Computed values

ordered GeS0.5Se0.5, freestanding sheet, +4% biaxial strain in its plane / r2SCAN+rVV10 / electron affinity 3.55 eV
KLi2AuO2 [I4mm] / GGA-PBE / elastic constant C33 119.7 GPa / elastic constant C44 16.48 GPa